Calculated properties

wurtzite aluminum nitride, substitutional zirconium on the aluminum site complexed with substitutional sulfur on the nitrogen site (Zr$_{Al}$–S$_{N}$), charge -1, spin 1/2, about C1 symmetry, nucleus: Al with 4 N at 1.82 to 1.91 Å, 3.12 Å from the atom with the most spin | r2SCAN on HSE06 geometries (remark: the ground state is unsure; the isotropic part lacks core polarization) | isotropic ²⁷Al hyperfine coupling a 10.1 MHz | axial ²⁷Al hyperfine coupling b (A∥ = a + 2b) 1.07 MHz